formula & symmetry & system & theory & average binding energy E$_b$ of H inserted into the lattice voids [eV] & volume expansion upon H insertion [%] & incorporated H content x (atoms/f.u.) & ΔE vs. competing phases (H-filled host) [meV per atom] & average volume change per H atom added [Å3] \\
\hline
CeCo4Al & Cmmm & element: H & DFT-r2SCAN & 0.32 & 1.8 & 2 & 181 & 0.8 \\